Computed values

crystal  symmetry  case  method  density of states within about 0.2 eV of the Fermi level [states/eV per atom]
hcp elemental potassium  P63/mmc, No. 194  (0001) surface plane, film 15.6 angstroms in thickness  DFT (PBE)  0.827